Task: estimate the GGA-PBEsol result for a carbon atom occupying an oxygen lattice site (site 1 of 2) in zinc tantalate in P4₂/mnm (4.17% C-doped).
Answer: net μ_spin per cell 2 μB

Q: What does rVV10 give for B substituting for P (site 4 of 4) in beta-ZnP2 in P21/c (1 in 16) (remark: doubtful: the moment doesn't fit the electron count, so bands are partly filled on this k-mesh)?
A: The net μ_spin per cell is 0.664 μB and the maximum local spin moment is 0.115 μB.

Q: What does GGA-PBEsol give for a mercury atom occupying a copper lattice site (site 2 of 3) in Cu₂GaAlO₄ in Imm2 (1 out of 8)?
A: The net μ_spin per cell is 0.968 μB and the maximum local spin moment is 0.169 μB.

Q: What does SCAN+rVV10 give for a nitrogen atom occupying a selenium lattice site (next to 2 Pd and 1 Sn) in PdSnSe₄ in C2/m (1 out of 24)?
A: The net μ_spin per cell is 1 μB and the maximum local spin moment is 0.617 μB.